DFT results

Task: estimate the a mean-field microkinetic model on rev-vdW-DF2 (worse than guessing on published processes) result for the MoSi$_{2}$ film grown by thermal ALD from successive MoF$_{5}$, SiH$_{4}$ and H$_{2}$ exposures, in that order, on Si-terminated tetragonal-phase MoSi$_{2}$(112) (doses: 10 Pa for 2 s then 100 Pa for 10 s then 100 Pa for 10 s, with 5 s purges) (remark: this model missed its lab check; growth from the precursor alone may be false; saturation is unsure, as dense layers rebuild the surface; by-products leave only because the model's crowding weakens their binding; unlimited, CVD-like growth from an endless supply of gas; the amount may depend on the film's assumed reach).
Answer: net growth per cycle (GPC) of Mo at 400 °C 68 atoms/nm² and net growth per cycle (GPC) of Si at 400 °C 140 atoms/nm²

Task: estimate the transition-state theory on r2SCAN+rVV10 result for the reaction Cl* + H* → HCl(g) (recombinative desorption) at two neighbouring rebonded atoms at a step's foot (Ge-Cl and Ge-H) on otherwise Cl-covered Si(001)-2×1 with rebonded SB steps (4.73 nm² cell) (remark: this method missed its lab check on barriers; a state with two lone dangling bonds may have a lower, spin-polarized form; the products lie above the transition state; the saddle may be that of another motion).
Answer: common logarithm of the reaction rate constant over the barrier (s⁻¹) at T = 400 °C -0.2, common logarithm of the reaction rate constant over the barrier (s⁻¹) at T = 600 °C 3.2, common logarithm of the reaction rate constant over the barrier (s⁻¹) at T = 800 °C 5.3 and common logarithm of the reaction rate constant over the barrier (s⁻¹) at T = 1000 °C 6.7

Q: What does optB88-vdW//rev-vdW-DF2 give for the ring cleavage of cyclo[SiSiSi]* to give SiSiSi* on the (0001) facet of Ru (remark: not checked against measurements; an adsorbate's atoms are at most weakly bonded to each other)?
A: The energy of reaction with all species adsorbed separately is 0.16 eV.

Q: What does PBE0-D3(BJ)//ωB97X-D3(BJ) give for the reactant complex of the gas-phase reaction Ru(C2H5)Cp(CO)2 + SiF(OSiH3)3 → RuCpF(CO)2 + Si(OSiH3)3(CH2CH3) (singlet; second reactant: a molecular model of a fluoride; surface modeled: silica) (remark: not checked against measurements)?
A: The relative enthalpy at 298 K (vs. separated reactants) is -24.8 kJ/mol.

Task: estimate the HSE06 hybrid DFT result for an O vacancy holding two H in amorphous In-Ga-Zn oxide (In:Ga:Zn = 1:3:6) (mean over sites) (remark: a learned potential made the glass; not checked against measurements).
Answer: ΔE$_{fill}$ per H from H$_{2}$ gas, empty vacancy q = 0, filled vacancy q = 0, E$_{F}$ at CBM (negative = energetically favourable) 0.06 eV and ΔE$_{fill}$ per H from H$_{2}$ gas, empty vacancy q = +2, filled vacancy q = 0, E$_{F}$ at CBM (negative = energetically favourable) -0.18 eV

Q: What does r2SCAN on HSE06 geometries give for the O-O pair (O$_\text{i}$–O$_\text{i}$) in 4H-silicon carbide (4H polytype, charge -1, spin 1/2, about C1 symmetry, nucleus: C with 4 Si at 1.87 to 1.92 Å, 4.56 Å from the atom with the most spin) (remark: this charge is never the stable one)?
A: The Voronoi atomic spin population ρ is 0.064 electrons.

Task: estimate the DFT (PBEsol) result for antipolar orthorhombic (Pbca) HfO2 (clamped to the polar phase's (111) plane at +2% biaxial strain, in its own lowest orientation) (remark: not checked against measurements).
Answer: shortest edge length of the pseudo-cubic unit cell 5.045 Å, intermediate-length cell edge in the pseudocubic setting 5.082 Å and long-axis lattice parameter of the pseudocubic cell 5.264 Å

Task: estimate the B2GP-PLYP-D3(BJ)//ωB97X-D3(BJ) result for gaseous SiH3(CF3) (name: (trifluoromethyl)silane) (remark: not checked against measurements; the ion is at best metastable).
Answer: IE_ad 10.81 eV and vertical photodetachment energy of the anion 1.32 eV